Simulation summary

## rhombohedral AlGa2ScSe6 (R3)
PBEsol results
hole effective mass m_h* harmonically averaged over directions: 0.804 mₑ

## ScInGa3AlN6 (Cm)
PBEsol results
remark: doubtful
hole effective mass m_h* harmonically averaged over directions: 1.264 mₑ

## tetragonal BaF4Sn (P4/nmm)
PBE+D3 results
remark: doubtful
hole effective mass m_h* harmonically averaged over directions: 2.442 mₑ

## Bi2NbVO8 (I-4m2)
WC results
hole effective mass m_h* harmonically averaged over directions: 0.681 mₑ

## monoclinic LaNbO8ScTa (C2)
LDA results
remark: doubtful
hole effective mass m_h* harmonically averaged over directions: 2.095 mₑ

## K4CdAsP (R3m)
r2SCAN results
hole effective mass m_h* harmonically averaged over directions: 2.164 mₑ
G_H: 8.24 GPa
Young's modulus (Voigt–Reuss–Hill average): 21.25 GPa
K4CdP2–K4CdAs2 mixing energy (R-3m endmembers as reference): 0.872 meV/atom
Hill-averaged Poisson ratio: 0.290
longitudinal sound speed in the polycrystalline material: 3.418 km s⁻¹

## S5Sb8Se6Te, nanosheet
PBE results
hole effective mass m_h* harmonically averaged over directions: 0.589 mₑ

## In2AlP2Sb (Imm2)
r2SCAN results
hole effective mass m_h* harmonically averaged over directions: 0.176 mₑ

## rhombohedral AlO3Sc (R3c)
PBEsol results
hole effective mass m_h* harmonically averaged over directions: 1.062 mₑ
G_H: 103.3 GPa
Young's modulus (Voigt–Reuss–Hill average): 262.2 GPa
stiffness matrix element C11: 383.5 GPa
stiffness matrix element C12: 178.1 GPa
stiffness matrix element C13: 99.44 GPa
experimental value: AlO3Sc (perovskite, Pnma): shear modulus 140 GPa (isotropic aggregate)

## orthorhombic HgSe3Zn2 (Imm2)
RPBE results
hole effective mass m_h* harmonically averaged over directions: 0.149 mₑ

## orthorhombic GeHf2O8Sn (Immm)
r2SCAN results
hole effective mass m_h* harmonically averaged over directions: 1.701 mₑ

## gamma-GaSe (R3m), sheet, 2 layers
r²SCAN+D4 results
hole effective mass m_h* harmonically averaged over directions: 2.496 mₑ

## trigonal Br6CdCs2Hg (P-3m1)
PBEsol+D3 results
remark: doubtful
hole effective mass m_h* harmonically averaged over directions: 0.917 mₑ

## rhombohedral HfNa8O6 (R-3)
PBE results
remark: doubtful
hole effective mass m_h* harmonically averaged over directions: 6.639 mₑ

## orthorhombic Cs2Se2Te (Cmc21)
revPBE results
hole effective mass m_h* harmonically averaged over directions: 1.742 mₑ

## monoclinic Ge2Sb4Se3Te5 (Cm)
r²SCAN+rVV10 results
hole effective mass m_h* harmonically averaged over directions: 1.967 mₑ